First-principles data

Compound & Space group & System & Theory & Remark & Result \\
\hline
Ac2S2Te & P-3m1 & - & DFT-HSE06 & doubtful & electron effective mass m* 0.54 m_0 \\
La2Ca4As3O2 & I4/mmm, no. 139 & (101) surface plane, 13.3 Å thick film & DFT-PBEsol & - & surface energy per unit area 0.8 J/m^2 \\
SnAg5Au6 & C2/m, no. 12 & (010) surface plane, 4.4 Å thick film & EV93 & doubtful & DOS near EF (about ±0.2 eV) 0.388 states/eV per atom \\
GeSi8C & Imm2, no. 44 & As substituting for Si (site 5 of 8), substituted fraction x = 1/40 & DFT-r2SCAN & - & unit cell dimension a 3.717 Å; cell length b 3.704 Å; c 26.35 Å; average nearest-neighbor distance at the 4-coordinate dopant site 2.379 Å; relative change in volume per atom 0.077 % \\
PdV4S8 & I-4m2, no. 119 & neutral interstitial O, relative to the pure elements, supercell of 26 atoms & DFT-PBEsol & - & E_f -1.0 eV \\
YNi4As2 & P42/mnm & (001) surface, 3.7 Å film & DFT-r2SCAN & - & average nearest-neighbour interatomic distance 2.345 Å; z_max − z_min of the slab's atomic positions 2.513 Å; minimum atomic pair distance r_min 2.280 Å \\
MnCrVTi & P4mm, no. 99 & - & HSE12s & - & average vF 4.465 10⁵ m/s \\
α-Ga4GeO8 & - & Cd substituting for Ga (6-fold site), substituted fraction x = 1/8 & DFT-r2SCAN & - & unit cell dimension a 12.53 Å; cell length b 3.035 Å; c 9.545 Å; average nearest-neighbor distance at the 6-coordinate dopant site 2.184 Å; relative change in volume per atom 4.509 % \\
AgCoZr4 & P4/mmm, no. 123 & - & DFT-PBEsol & - & aggregate shear-wave velocity VS 2.437 km s⁻¹; θD from the mean sound velocity 304.6 K \\
NiRhTa6 & Pm-3, no. 200 & - & DFT-PBEsol & - & highest Γ-point phonon frequency of the simulation cell 273.7 cm⁻¹; polycrystalline Poisson's ratio ν (Hill average) 0.299; polycrystalline P-wave velocity 4.846 km s⁻¹; aggregate shear-wave velocity VS 2.594 km s⁻¹; θD from the mean sound velocity 340.0 K \\
BiLa2Te & R-3m, no. 166 & Br substituting for Te, substituted fraction x = 1/7 & r²SCAN+SOC & doubtful: it includes the strain energy of another functional's geometry & substitution energy E_sub 0.5 eV \\
HgSbTeI & Cm, no. 8 & (010) surface plane, 10.6 Å thick film & rVV10 & doubtful: it includes the strain energy of another functional's geometry & surface energy per unit area 0.5 J/m^2 \\